Calculated properties

LiAlS2 [P-4m2] by LDA → bulk modulus 55 GPa
Si3GeC4 [P-43m] by PET-OMAD-S (machine-learned potential) → bulk modulus 204 GPa
K2NaLiZn2S4 [C222] by PBEsol → bulk modulus 30 GPa
CuAgHgSnS4 [I-4] by PBEsol → bulk modulus 68 GPa
Pt7In [Fm-3m] by PET-MAD-S 1.6 (machine-learned potential) → bulk modulus 206 GPa
PdPtBr6 [R-3] by PET-MAD-S 1.6 (machine-learned potential) → bulk modulus 38 GPa
Ca2AuO2Br [R-3m] by LDA → bulk modulus 72 GPa
RbLi2ScAs2 [P-3m1] by PBEsol → bulk modulus 36 GPa
Sn3Si7 [I-4m2] by PBEsol → bulk modulus 73 GPa
CsLuTe2 [R-3m] by PET-OMAD-S+D3(BJ) (machine-learned potential) → bulk modulus 32 GPa
ScAlO3 [R3c] by PET-OMAD-S (machine-learned potential) → bulk modulus 185 GPa [experimental value: ScAlO3 (GdFeO3-type perovskite, Pnma): bulk modulus 218 GPa (isothermal, from high-pressure compression)]
Zr2CAs [P63/mmc] by SevenNet-l3i5 (machine-learned potential) → bulk modulus 151 GPa